Simulation summary

[a mean-field microkinetic model on r2SCAN+rVV10//rev-vdW-DF2 (worse than guessing on published processes)] thermal ALD, film: CoAl, starting surface: CoAl(110), mixed Al/Co termination, pulse sequence: CoH(PF3)4, AlI3, H2, doses: 10 Pa for 2 s then 100 Pa for 10 s then 100 Pa for 10 s, with 5 s purges (remark: this model missed its lab check; growth from the precursor alone may be false; the slab's lower magnetic state isn't used; no growth of CoAl, with solid Co2P favoured; that may be false, as this functional puts deposition too far uphill; not yet steady): net Al gain per ALD cycle at a substrate temperature of 300 °C = -0.010 atoms/nm², net Co gain per ALD cycle at a substrate temperature of 300 °C = 0.0072 atoms/nm²
[r2SCAN+rVV10] vacancy-compensated Al-doped Pca2₁ Hf0.5Zr0.5O2, Al on 6.25% of cation sites and vacancies on 1.56% of O sites, (111) thin film under +2% epitaxial strain, equal biaxial, one Hf15Zr15Al2O63 SQS supercell, single-domain, Cartesian 1 along the longest lattice vector of the polar cell, 3 along +P with fluorite as the zero of polarization (remark: not checked against measurements): piezoelectric stress coefficient e33 = -1.22 C/m2, piezoelectric stress coefficient e31 = -1.68 C/m2, piezoelectric stress coefficient e32 = -1.43 C/m2, piezoelectric stress coefficient e15 = 0.04 C/m2, piezoelectric stress coefficient e24 = 0.91 C/m2
[harmonic transition-state theory on RPBE//rev-vdW-DF2] Ir(C2H5)F5(ads) → IrF5(ads) + C2H5(ads) on mixed-terminated (Al/Ir) IrAl(110) (remark: only an estimate, as no saddle converged): log10(k_1/s⁻¹), forward step, T = 200 °C = 1.4, log10(k_1/s⁻¹), forward step, T = 300 °C = 3.6, log10(k_1/s⁻¹), forward step, T = 400 °C = 5.2, log10 k_b (s⁻¹ per site, unit coverages) at 300 °C = -2.7
[r2SCAN] amorphous InGaZnO4 of low density (5.53 g/cm³), O atom (bonded to 1 In, 1 Ga and 1 Zn at 1.87 to 2.01 Å), defect-free, quenched sample 4 (remark: such values missed their lab check; a learned potential made the glass): ¹⁷O quadrupole coupling constant (C_Q) = 5.74 MHz, EFG asymmetry parameter η = 0.17
[scalar-relativistic ωB97M-V] isolated neutral C–Ir atom pair, ΔE = E_pair − ΣE_atom, lowest electronic state identified (remark: not checked against measurements; lacks spin-orbit coupling, which matters here): interaction energy at a separation of 1.4 Å = -4.281 eV
[LAK + Boltzmann transport with a constant relaxation time] Nb5Ga13 (Cmmm, No. 65), r²SCAN geometry, c < a < b setting (remark: the same calculation in r2SCAN missed its lab check on Hall coefficients for a constant mean free path; so anisotropic that a polycrystal's value can lie far from the mean): initial slope dρ_H/dB of the ordinary Hall resistivity for B ∥ a at 295 K (negative if electron-like) = 3.50 ×10⁻¹⁰ m³/C, ordinary low-field Hall coefficient R_H for B ∥ b at 295 K (negative for electrons) = 7.86 ×10⁻¹⁰ m³/C, low-field ordinary R_H (295 K, H ∥ c) = 5.22 ×10⁻¹⁰ m³/C, directionally averaged low-field Hall coefficient R_0 at T = 295 K = 5.52 ×10⁻¹⁰ m³/C
[PBEsol (partly with r2SCAN force constants) + T-matrix and Boltzmann transport] diamond (C), substitutional H impurity, uncharged, unpaired electrons: 1, H shifted off its ideal site, 1E20 defects per cm³ (remark: the same calculation in r2SCAN missed its lab check; leaves out scattering by the defect's spin or reorientation; from a small supercell, whose images affect the defect strongly): lattice thermal conductivity κ_L at 300 K for a boundary mean free path of 20 nm = 61.4 W/(m K), lattice thermal conductivity κ_L at 300 K for a boundary mean free path of 100 nm = 151 W/(m K), lattice thermal conductivity κ_L at 300 K for a boundary mean free path of 1000 nm = 272 W/(m K)
[harmonic transition-state theory on rev-vdW-DF2] the reaction Ir(EtCp)(CO)* → Ir(CO)* + (EtCp)* on Ir(111) (remark: this method missed its lab check on barriers): log10(k_1/s⁻¹), forward step, T = 200 °C = 5.5, log10(k_1/s⁻¹), forward step, T = 300 °C = 6.6, log10(k_1/s⁻¹), forward step, T = 400 °C = 7.4, log10 k_b (s⁻¹ per site, unit coverages) at 300 °C = 9.3